- C18H15NO3 (P-1): r2SCAN+rVV10 average net Bader charge per C atom 0.19 e, average net Bader charge per H atom 0.10 e, average net Bader charge per O atom -1.21 e, average net Bader charge per N atom -1.31 e
- YTbSi2O7 (C2): r2SCAN (remark: 4f levels left out) E above hull 2 meV atom⁻¹, crystallographic density Dx 4.79 g cm⁻³
- BaLiSbSe3 (Pbam): r2SCAN+rVV10 average Bader volume of Li 3.7 Å³, average Bader volume of Ba 27.6 Å³, average Bader volume of Sb 31.2 Å³, average Bader volume of Se 37.7 Å³
- Sr3GeP4 (Pnma): r2SCAN with spin–orbit coupling spin splitting of the valence band 0.00 meV, valence-band spin-splitting strength αv 0.00 eV Å, spin splitting ΔCB 0.00 meV, conduction band spin splitting parameter αc 0.00 eV Å
- Li2HgHF6 (C2/m): r2SCAN net magnetic moment μ 0.00 Bohr magnetons per atom
- thallium europium iodide TlEuI3 (Cmcm): r2SCAN+rVV10 net magnetic moment μ 1.40 Bohr magnetons per atom
- calcium molybdenum phosphide CaMo13P9 (P-6m2): r2SCAN CIE 1976 lightness 78, color coordinate a* -1, CIELAB b* 3, chroma in the CIE L*a*b* colour space 3
- strontium bismuth iron oxide SrBiFeO4 (P21/m): r2SCAN+U magnitude of ms(Fe) with SOC 3.69 μ_B, magnitude of ms(O) with SOC 0.16 μ_B